| crystal | space group | functional | remark | E_mix (ref. YZrAs and YTaAs, both I4/mmm) [meV per atom] |
|---|---|---|---|---|
| Y4ZrTa3As4 | C2/m | LAK | doubtful: it includes the strain energy of another functional's geometry | 6.824 |
| Y4Zr3TaAs4 | C2/m | LAK | doubtful: it includes the strain energy of another functional's geometry | 12.25 |